Calculated properties

formula & symmetry & method & remark & mixing enthalpy with respect to C222 Sn$_{3}$SiO$_{8}$ and C222 Sn$_{3}$SiSe$_{8}$ [meV per atom] \\
\hline
Sn$_{3}$SiSe$_{5}$O$_{3}$ & C2 & SCAN+rVV10 & doubtful: it includes the strain energy of another functional's geometry & 318.0 \\